Ag5Ba2AsSe5S (No. 8) by BEEF-vdW => mean electron mass 0.54 electron masses
Pt3S4O2 (No. 146) by HSE06+D3(BJ) => mean electron mass 0.49 electron masses
Cs2SrCaCl6 (Fm-3m) by LDA => mean electron mass 0.38 electron masses
InScN2 (No. 59) by HLE17 => mean electron mass 0.28 electron masses
Na2Mg2SbBi (P4mm) by PBEsol => mean electron mass 0.07 electron masses
SrSe3 (No. 113) by WC => mean electron mass 0.46 electron masses
Ba3SiS4O (R3m) by TASK => mean electron mass 0.68 electron masses
ScYCs2S4 (No. 164) by MS-PBEl => mean electron mass 0.68 electron masses
Ti2N2O (No. 139) by v2-sregTM (remark: doubtful) => mean electron mass 0.30 electron masses
Sn5HfSe12 (No. 5) by HSE06 (remark: doubtful: it relaxed to a cell whose proportions differ from the given one's by over 8%) => mean electron mass 0.40 electron masses
Al2S2Se (No. 109) by r2SCAN => mean electron mass 0.40 electron masses
Cd4BeTe5 (R3m) by PBEsol => mean electron mass 0.08 electron masses
HgLiRbTe2 (No. 119) by r2SCAN => mean electron mass 0.14 electron masses
TiPtS2Se2 (C2/m) by r2SCAN (remark: doubtful: the gap is so narrow that the bands may be inverted) => mean electron mass 0.45 electron masses
Al4B2N4AsP (No. 8) by TASK => mean electron mass 0.32 electron masses
LiLuRuH6 (F-43m) by r²SCAN+D3(BJ)-ATM => mean electron mass 0.65 electron masses